crystal  functional  shortest Be-O distance (centre to ligand) [Å]  longest Be-O distance (centre to ligand) [Å]  intrinsic atomic orbital charge on the central Be [e]  Bader charge on the central Be [e]  distance between the two central atoms [Å]
gaseous [Be(OMe)2]2  PBE0-D3(BJ)  1.446  1.576  1.63  1.73  2.207
gaseous [Be(OtBu)2]2  PBE0-D3(BJ)  1.446  1.593  1.62  1.74  2.219